First-principles data

Formula	Symmetry	Functional	Bulk elastic modulus [GPa]
La4Mn6O19	I23, no. 197	r2SCAN+U	150
Y2MnTe4	Fd-3m, no. 227	r2SCAN+rVV10	46
C4H6CdN8S2	P21/c, no. 14	r2SCAN+rVV10	24
Sr2NiCu	R3m, no. 160	r2SCAN+rVV10	28